First-principles data

According to r2SCAN, Be on In's site next to O on P's site in zinc-blende InP (F-43m) (charge 0) (remark: such values missed their lab check, which had only other elements; one k-point can split like atoms by about 0.3 eV) has a mean initial-state P 2p binding energy shift of 3 atoms at 3.0 Å from the defect centre, relative to the pristine crystal of -0.15 eV, a mean initial-state In 3d binding energy shift of 3 atoms at 3.1 Å from the defect centre, relative to the pristine crystal of 0.37 eV, a mean initial-state P 2p binding energy shift of 2 atoms at 4.2 Å from the defect centre, relative to the pristine crystal of 0.05 eV, a mean initial-state In 3d binding energy shift of 3 atoms at 5.2 Å from the defect centre, relative to the pristine crystal of -0.03 eV, a mean initial-state P 2p binding energy shift of 3 atoms at 5.3 Å from the defect centre, relative to the pristine crystal of -0.02 eV and a mean initial-state P 2p binding energy shift of 2 atoms at 6.0 Å from the defect centre, relative to the pristine crystal of -0.08 eV.